First-principles data

compound & space group & method & result & experiment \\
\hline
B2 rubidium chloride & - & HSE & calculated lowest direct bandgap 6.59 eV & RbCl (NaCl type, Fm-3m): band gap 8.2 eV \\
Ag$_{3}$AsCl$_{6}$ & C2/m & r²SCAN & calculated density 4.03 g/cm3; energy above the convex hull of competing phases 21 meV per atom; atomisation energy per atom 2.63 eV/atom & - \\
Fe$_{3}$Ir$_{2}$ & R$\bar{3}$m & r²SCAN & V/N 13.2 Å³/atom & - \\
NiRhF$_{7}$ & P$\bar{1}$ & r²SCAN+U & V/N 12.3 Å³/atom & - \\